First-principles data

β-Ga2O3 [C2/m], N on O's site next to S on O's site, charge 0, spin 1/2, on the O site with 3 Ga at a mean 1.91 Å and the O site with 3 Ga at a mean 1.87 Å, about C1 symmetry, nucleus: Ga with 4 O at 1.83 to 1.86 Å, 3.29 Å from the atom with the most spin
functional: PBEsol on HSE06 geometries
remark: this charge is never the stable one
∫(ρ↑ − ρ↓) dV over the atom's Voronoi cell: -0.001 electrons

amorphous In-Ga-Zn oxide (In:Ga:Zn = 2:1:3), Ga atom (bonded to 4 O; 2.96 Å from the defect) at interstitial H (charge -1; as H on metal; nearest metals Zn at 1.6 Å, Zn at 1.7 Å, Zn at 2.8 Å, Zn at 2.8 Å and Ga at 3.0 Å)
functional: r2SCAN meta-GGA
remark: not checked against measurements; a learned potential made the glass; usually not the lowest form at this charge; without the cell's charged background, about 0.2 eV higher per unit of positive charge; with the core hole its sign may differ
initial-state Ga 1s core-level binding energy shift relative to the Ga average in the defect-free film: -0.23 eV
initial-state Ga 1s core-level binding energy shift relative to the same atom in the defect-free structure: -0.02 eV

amorphous Si$_{44}$O$_{66}$ cell representing SiOₓ at x = 1.5, reaction Si-Si + HCl → Si-Cl + H-Si of one molecule with one Si-Si bond, at one 2.42 Å bond picked for a low product, with the attacked Si bonded to 2 O and 2 Si, and the leaving Si to 2 O and 2 Si at angles of 102°, 111° and 117° to the bond
functional: transition-state theory on r2SCAN+rVV10
remark: not checked against measurements; the glass is a bond-switching model; other bonds change too; the highest of 3 saddles; no tunnelling or back reaction
log10 of the frequency factor in s⁻¹ at 900 °C, zero-point term included: 11.9

MgO(100) surface without adsorbates, reaction WF6 → WF5* + F* (dissociative adsorption), 1.41 nm² cell
functional: transition-state theory on rev-vdW-DF2//r2SCAN+rVV10
remark: r2SCAN+rVV10 missed its lab check on barriers
log10 k (s⁻¹) for barrier crossing from the adsorbed state, 100 °C: -2.5
log10 k (s⁻¹) for barrier crossing from the adsorbed state, 200 °C: 0.9
log10 k (s⁻¹) for barrier crossing from the adsorbed state, 300 °C: 3.1
log10 k (s⁻¹) for barrier crossing from the adsorbed state, 400 °C: 4.6

cubic Ru [Fm$\bar{3}$m, No. 225], in tension along [211], other stresses relaxed
functional: r2SCAN meta-GGA
remark: past the first instability in r2SCAN
volume change at 7.5% tensile strain: 4.1 %
volume change at 10% tensile strain: 5.6 %
volume change at 12.5% tensile strain: 7.1 %
volume change at 15% tensile strain: 8.4 %
volume change at 17.5% tensile strain: 9.7 %
volume change at 19% tensile strain: 10.3 %

gaseous Fe(acac)3⁺, triplet, cation of: tris(acetylacetonato)iron
functional: r2SCAN-D4//ωB97X-D3(BJ)
remark: a ground state's spin is unsure
electronic energy of the septet relative to the triplet: 1.05 eV

TS for the homogeneous vapor-phase exchange of ligands that converts NbI$_{5}$ and TiCl$_{4}$ into NbClI$_{4}$ and TiCl$_{3}$I, singlet path, step 1 of 2
functional: ωB97X-D3(BJ)
Ti-I internuclear distance for the bond formed in going from reactants to products: 3.73 Å
Ti-I Mayer bond order (bond formed by the reaction): 0.07

RhCl(PF3)2* fragmentation step giving RhCl(PF3)* + PF3* on an Rh(100) slab
functional: harmonic transition-state theory on optB88-vdW//rev-vdW-DF2
remark: the same calculation in rev-vdW-DF2 missed its lab check on barriers; a bond is so stretched that an adsorbate may be little more than its pieces; it probably has a faster way to split
log10 of the forward rate constant in s⁻¹ at 200 °C: 11.4
log10 of the forward rate constant in s⁻¹ at 300 °C: 11.5
log10 of the forward rate constant in s⁻¹ at 400 °C: 11.6

H-containing amorphous SiOCN (11 at.% H, simulated as Si$_{40}$O$_{40}$N$_{18}$C$_{10}$H$_{14}$), reaction Si-N + H2S → Si-SH + H-N of one molecule with one Si-N bond, at one 1.72 Å bond picked for a low transition state, with the attacked Si bonded to 1 O and 3 N, and the leaving N to 1 H and 2 Si at angles of 116° and 116° to the bond
functional: transition-state theory on r2SCAN+rVV10
remark: not checked against measurements; the glass is a bond-switching model; the attacked bond doesn't fully break; no tunnelling or back reaction
log10 of the frequency factor in s⁻¹ at 900 °C, zero-point term included: 10.9

Pt in place of one Si atom in the top plane of the Si-terminated C49-TiSi2(021) surface, axes a < c < b
functional: r2SCAN+rVV10 on rescaled rev-vdW-DF2 geometries
remark: the same calculation in rev-vdW-DF2 missed its lab check on pure metals; the real surface would probably be partly covered by its own adatoms
ΔE$_{sub}$ (Pt from Pt(s), Si to Si(s)): -0.09 eV
segregation energy ΔE$_{seg}$ referenced to a like site 5.4 Å beneath the surface (negative values favour this site): -0.43 eV

β-phase Si$_{3}$N$_{4}$ (0001) surface with areal densities of 6.0 NH$_{2}$/nm² and 6.0 NH/nm², band of the Si-N stretch of NH bonded to Hf and Si (one mode per cell) at the reacting site after the step N-H* + Hf(NMe2)4 → N-Hf(NMe2)3* + HNMe2, 1.5 nm² cell
functional: rev-vdW-DF2
remark: the product may have lower forms
average length of the stretching bonds: 1.714 Å

bare Ta(110) substrate, ordered monolayer of the carboxylic acid C8H8O2 (R-COOH → RCOO* + ½ H2, R = benzyl)
functional: optB88-vdW on rev-vdW-DF2 geometries
remark: not checked against measurements; a small difference, which magnifies errors; at one density or more, a carboxylate has bent over, and binds through its carbon too
ΔE$_{rxn}$ per additional molecule for a coverage change from 3.72 to 4.35 nm⁻² (exothermic if negative): -2.3 eV
ΔE$_{rxn}$ per additional molecule for a coverage change from 4.35 to 5.21 nm⁻² (exothermic if negative): -1.3 eV